Computed values

## CsKRb2Mg4P4 [I4mm, tetragonal], biaxially strained by +2% in the (100) plane
MACE-MPA-0+D3(BJ) (machine-learned potential) results
energy relative to the unstrained cell: 4.394 meV/atom
mean in-plane stress, positive in tension: 1.313 GPa

## Mg2Cd3S4Se [Imm2, orthorhombic], biaxially strained by -0.75% in the (001) plane
r²SCAN results
energy relative to the unstrained cell: 0.415 meV/atom
mean in-plane stress, positive in tension: -0.363 GPa

## FrBe2BO3F2 [R32], -1% biaxial strain in the (0001) plane
PET-MAD-S 1.6+D3(BJ) (machine-learned potential) results
energy relative to the unstrained cell: 1.960 meV/atom
mean in-plane stress, positive in tension: -2.230 GPa

## Pb2MgSnSe4 [P2/m, monoclinic], +2.25% axial strain along [010] at fixed cross-section
r²SCAN results
energy relative to the unstrained cell: 3.650 meV/atom
uniaxial stress, positive in tension: 1.900 GPa

## RaSrBr4 [R-3m, rhombohedral], biaxially strained by +3% in the (0001) plane
PET-MAD-S 1.6+D3(BJ) (machine-learned potential) results
energy relative to the unstrained cell: 5.323 meV/atom
mean in-plane stress, positive in tension: 0.801 GPa

## LiSi2P3 [Imm2, orthorhombic], under +0.75% shear between [001] and [100]
r²SCAN results
energy relative to the unstrained cell: 0.157 meV/atom
shear stress: 0.352 GPa

## TaNb3As2P2 [Cm, monoclinic], (001) plane strained biaxially by -3.6%, remaining dimensions unchanged
MACE-MPA-0 (machine-learned potential) results
energy relative to the unstrained cell: 73.81 meV/atom
mean in-plane stress, positive in tension: -22.66 GPa

## Zn3HgW2O8 [P1, triclinic], -1.2% uniaxial deformation along [001]
r²SCAN results
energy relative to the unstrained cell: 0.363 meV/atom
uniaxial stress, positive in tension: -0.690 GPa

## AgCuAl2O4 [P-6m2], +1% biaxial strain in the (0001) plane
PET-OMAD-S (machine-learned potential) results
energy relative to the unstrained cell: 2.234 meV/atom
mean in-plane stress, positive in tension: 3.355 GPa

## Hf2Cr3Mn [R-3m, rhombohedral], +3.6% axial strain along [11-20] at fixed cross-section
PET-OMat-S (machine-learned potential) results
energy relative to the unstrained cell: 15.13 meV/atom
uniaxial stress, positive in tension: 9.081 GPa

## B20 RuGe [P213, cubic], (111) plane strained biaxially by +2.25%, remaining dimensions unchanged
PET-OMat-S (machine-learned potential) results
energy relative to the unstrained cell: 17.25 meV/atom
mean in-plane stress, positive in tension: 7.938 GPa

## Zr3S2Se4 [R3], -1% uniaxial strain along [0001]
rVV10 results
energy relative to the unstrained cell: 0.335 meV/atom
uniaxial stress, positive in tension: -0.436 GPa

## GaPOS3 [P1, triclinic], +2.4% uniaxial deformation along [001]
r²SCAN results
energy relative to the unstrained cell: 1.246 meV/atom
uniaxial stress, positive in tension: 0.805 GPa

## In3GaSeS3 [Pm], -3% biaxial strain in the (001) plane
GGA-PBEsol results
remark: doubtful: it relaxed to a cell whose proportions differ from the given one's by over 8%
energy relative to the unstrained cell: 8.702 meV/atom
mean in-plane stress, positive in tension: -2.135 GPa

## Li3Ga [Fm-3m, cubic], biaxially strained by -1.2% in the (110) plane
PET-OMat-S (machine-learned potential) results
energy relative to the unstrained cell: 0.954 meV/atom
mean in-plane stress, positive in tension: -0.810 GPa

## BaMgAg2V2O8 [P-3, trigonal], +2.25% uniaxial deformation along [1-100]
PET-OMAD-S (machine-learned potential) results
energy relative to the unstrained cell: 1.859 meV/atom
uniaxial stress, positive in tension: 1.996 GPa

## MgInBr2Cl [P4/mmm], +3% uniaxial strain along [110], other dimensions held
GGA-PBEsol results
energy relative to the unstrained cell: 3.448 meV/atom
uniaxial stress, positive in tension: 1.400 GPa

## rhombohedral LaAlO3 [R-3c], -4.5% biaxial strain in the (0001) plane
SG4 results
energy relative to the unstrained cell: 66.95 meV/atom
mean in-plane stress, positive in tension: -23.68 GPa

## Y2Sc3In2N7 [R3m, rhombohedral], biaxially strained by -4.5% in the (0001) plane
PET-OMat-S (machine-learned potential) results
energy relative to the unstrained cell: 69.48 meV/atom
mean in-plane stress, positive in tension: -20.77 GPa

## columbite titanium(IV) oxide, -1.2% uniaxial deformation along [010]
SevenNet-0 (machine-learned potential) results
energy relative to the unstrained cell: 0.806 meV/atom
uniaxial stress, positive in tension: -2.036 GPa

## Mg4TaNbN6 [Cm, monoclinic], biaxially strained by +2.4% in the (100) plane
r²SCAN results
energy relative to the unstrained cell: 8.756 meV/atom
mean in-plane stress, positive in tension: 4.442 GPa

## Zn4AsPN6 [Cm, monoclinic], biaxially strained by +2% in the (010) plane
PBEsol+D3(BJ) results
energy relative to the unstrained cell: 8.959 meV/atom
mean in-plane stress, positive in tension: 6.636 GPa

## ScGaN2 [R-3m, rhombohedral], -1% uniaxial deformation along [0001]
WC results
energy relative to the unstrained cell: 1.249 meV/atom
uniaxial stress, positive in tension: -3.859 GPa

## beta-mercury(II) sulfide [F-43m, cubic], +0.5% uniaxial deformation along [001]
BLYP results
energy relative to the unstrained cell: 0.031 meV/atom
uniaxial stress, positive in tension: 0.104 GPa

## Co2NiAl3 [C2/m, monoclinic], biaxially strained by -3% in the (001) plane
PET-OMat-S (machine-learned potential) results
energy relative to the unstrained cell: 16.15 meV/atom
mean in-plane stress, positive in tension: -7.311 GPa

## YSc2InN4 [P4mm], +1.5% biaxial strain in the (001) plane
r²SCAN results
energy relative to the unstrained cell: 5.708 meV/atom
mean in-plane stress, positive in tension: 4.952 GPa

## silicon(IV) oxide (SiO2) [C2, monoclinic], biaxially strained by -2.4% in the (010) plane
SevenNet-0+D3(BJ) (machine-learned potential) results
energy relative to the unstrained cell: 3.983 meV/atom
mean in-plane stress, positive in tension: -1.802 GPa

## zincblende cadmium monosulfide [F-43m, cubic], (110) plane strained biaxially by +1%, remaining dimensions unchanged
PET-OMat-S (machine-learned potential) results
energy relative to the unstrained cell: 1.957 meV/atom
mean in-plane stress, positive in tension: 1.168 GPa

## Hg2Zn3Se4Te [R3m, rhombohedral], biaxially strained by -0.5% in the (0001) plane
GGA-PBEsol results
energy relative to the unstrained cell: 0.392 meV/atom
mean in-plane stress, positive in tension: -0.479 GPa

## ScIrGa2 [Cmcm, orthorhombic], +1.5% uniaxial deformation along [010]
PET-OMat-S (machine-learned potential) results
energy relative to the unstrained cell: 1.420 meV/atom
uniaxial stress, positive in tension: 1.755 GPa

## scheelite-type barium molybdate(VI) [I41/a, tetragonal], +1.6% uniaxial deformation along [100]
SevenNet-0 (machine-learned potential) results
energy relative to the unstrained cell: 0.632 meV/atom
uniaxial stress, positive in tension: 0.734 GPa

## NaLiBe2Sb2 [P-3m1, trigonal], +3.6% uniaxial deformation along [11-20]
PET-OMAD-S (machine-learned potential) results
energy relative to the unstrained cell: 6.038 meV/atom
uniaxial stress, positive in tension: 2.609 GPa